Task: estimate the transition-state theory on rev-vdW-DF2//r²SCAN+rVV10 result for the reaction O-H* + Ru(EtCp)(dmpd) → O-Ru(EtCp)* + Hdmpd (Ru(EtCp)(dmpd) = (2,4-dimethylpentadienyl)(ethylcyclopentadienyl)ruthenium) at a full inhibitor layer of trimethoxy(propyl)silane (bound by Si(nPr)(OMe)3 + H* → SiC5H13O2* + CH4O; 2.8 per nm²), less one molecule per cell, on amorphous SiO2 with 4.1 OH/nm² (1.45 nm² slab cell, gas phase at 10 Pa) (remark: not checked against measurements; one patch of a glass that a learned potential made; the slab has a lower form; with estimated vibrations).
Answer: lg(r_net / s⁻¹) per site, competing pathways excluded, T = 150 °C -13.8, lg(r_net / s⁻¹) per site, competing pathways excluded, T = 250 °C -10.2 and lg(r_net / s⁻¹) per site, competing pathways excluded, T = 350 °C -7.8